DFT results

r2SCAN shifted to the HSE06 gap predicts that Cu2HgCl4 (space group P-42m) has a RI at 589 nm (polarization ⊥ c) of 2.25 and a nc(589 nm) of 2.73.
r2SCAN+rVV10 shifted to the HSE06 gap predicts that beta-BiCsS2 has a 589 nm refractive index along an indicatrix axis inclined at 16° to a of 2.45, a refractive index for 589 nm light polarised parallel to the b-axis of 2.69 and a refractive index n for 589 nm light polarised at 27° to the c axis of 2.79.
r2SCAN shifted to the HSE06 gap predicts that Ca2TeO5 (space group P21/c) has a 589 nm refractive index along an indicatrix axis inclined at 15° to a of 1.84, a refractive index n for 589 nm light polarised at 34° to the c axis of 1.86 and a refractive index for 589 nm light polarised parallel to the b-axis of 1.87.
r2SCAN shifted to the HSE06 gap gives RbLa9Ir4O24 (space group I4/m) a RI at 589 nm (polarization ⊥ c) of 2.31 and a nc(589 nm) of 1.99.